Simulation summary

compound, space group, system, theory, remark, result
Ga4SbBi3, "R3m, no. 160", -, MS0, doubtful: it includes the strain energy of another functional's geometry, heat of formation -0.01 eV per atom
ZrNiGe, "Pnma, no. 62", "uniaxial ε_[100] = +3%, ε⊥ = 0", mBEEF, -, DOS near EF (about ±0.4 eV) 0.437 states/eV per atom
Ba4PtNi, "C2/m, no. 12", -, r2SCAN, -, crystal density 4.957 g/cc; average nearest-neighbor distance ⟨dNN⟩ 3.099 Å; cell length a 17.01 Å; cell parameter along the b axis 4.529 Å; c-axis lattice parameter 7.860 Å; conventional-cell β 117.3 °
CuP2CrSe6, C2, -, PBEsol+SOC, -, largest single-site spin moment (m_max) 2.902 μ_B; maximum absolute local orbital moment 0.008 μ_B